DFT results

According to DFT-PBEsol, tetragonal ZnSr₂O₂ClBr (I4mm) has an E_form of -2.29 eV/atom.
According to optB86b-vdW, rhombohedral Mg₃Pb₄S₇ (magnesium lead sulfide) (R3̄m) (remark: doubtful: it includes the strain energy of another functional's geometry) has an E_form of -1.04 eV/atom.
According to OFR2, tetragonal TaAgCu₂ intermetallic (P4/mmm) has an E_form of 0.13 eV/atom.
At the SevenNet-l3i5 (machine-learned potential) level, monoclinic SnSr₂O₂SeS (Cm) shows an E_form of -1.87 eV/atom.
According to DFT-HSE06, tetragonal MoNb₂Ru₃ intermetallic (P4/mmm) has an E_form of -0.11 eV/atom.
At the DFT (LDA) level, Ga3NP2 (C222) (remark: doubtful: it includes the strain energy of another functional's geometry) shows an E_form of -0.38 eV/atom.
At the DFT-r2SCAN level, tetragonal GaYO₂S (P4mm) shows an E_form of -2.60 eV/atom.
According to PET-OMat-S (machine-learned potential), tetragonal ordered Ge₀.₅Si₀.₅S₂ (I4̄) has an E_form of -0.49 eV/atom.
According to DFT-PBEsol, tetragonal TiMo₂Cr intermetallic (P4/mmm) has an E_form of -0.03 eV/atom.
According to MS0, ZrAuIn (F-43m) has an E_form of -0.73 eV/atom.
According to DFT-HSE06, rhombohedral SrMg₂Cu intermetallic (R3m) (remark: doubtful: it includes the strain energy of another functional's geometry) has an E_form of -0.01 eV/atom.
According to DFT-r2SCAN, rhombohedral ordered Mg₀.₇₅Zn₀.₂₅Se (R3̄m) has an E_form of -1.22 eV/atom.
According to DFT-r2SCAN, ScAl2 (P6/mmm) has an E_form of -0.51 eV/atom. Experimentally, ScAl2 (Fd-3m) has a formation enthalpy of -141.6 kJ/mol, or -0.4892 eV/atom (reaction calorimetry).
At the DFT-r2SCAN level, orthorhombic NbCo₂B₄ (niobium cobalt boride) (Immm) shows an E_form of -0.49 eV/atom.
At the DFT-HSE06 level, trigonal AlPbO₃ (aluminum lead oxide) (P3̄1m) (remark: doubtful: it includes the strain energy of another functional's geometry) shows an E_form of -1.92 eV/atom.
According to SevenNet-0 (machine-learned potential), rhombohedral Ba₂PtCu intermetallic (R3m) has an E_form of -0.59 eV/atom.
At the DFT-r2SCAN level, ScAuO2 (R-3m) shows an E_form of -2.46 eV/atom.
At the DFT-PBEsol level, orthorhombic BaAl₂Te₄ (barium aluminum telluride) (Cccm) shows an E_form of -0.86 eV/atom.
According to DFT-r2SCAN, Sc4As3S (Cmmm) has an E_form of -1.78 eV/atom.
According to DFT-HSE06, tetragonal Cs₂MgH₄ (cesium magnesium hydride) (I4/mmm) has an E_form of -0.26 eV/atom.
According to MACE-MPA-0 (machine-learned potential), YIr2B2 (Fddd) (remark: doubtful: it relaxed to a cell whose proportions differ from the given one's by over 8%) has an E_form of -0.75 eV/atom.
At the DFT-r2SCAN level, CdAl2SeTe3 (P1) shows an E_form of -0.67 eV/atom.
At the DFT-r2SCAN level, orthorhombic Lu₂TiO₅ (lutetium titanium oxide) (Cmcm) shows an E_form of -3.64 eV/atom.
At the DFT-r2SCAN level, rhombohedral YScSb₂ (yttrium scandium antimonide) (R3̄m) shows an E_form of -1.26 eV/atom.